Calculated properties

Crystal & Symmetry & System & Functional & Near-Fermi-level density of states (DOS, window half-width ≈ 0.4 eV) [states/eV per atom] \\
\hline
ScGeTe$_{4}$ & Cmc2$_{1}$ & - & r2SCAN+rVV10 & 0.391 \\
Ta2WVS8 & Imm2 & at 1.5 GPa & r2SCAN+D3(BJ) & 0.516 \\
Al$_{7}$P$_{3}$AsSb$_{3}$ & Imm2 & - & r2SCAN & 0.310 \\
In3Al3P5Sb & P3m1 & +1.5% biaxial strain in the (10-10) plane & HSE06 & 0.046 \\